At the vdW-DF3-opt1 level, TiNbCN (P-6m2, no. 187) shows a D(E) averaged from about 0.4 eV below to about 0.4 eV above EF of 0.487 states/eV per atom.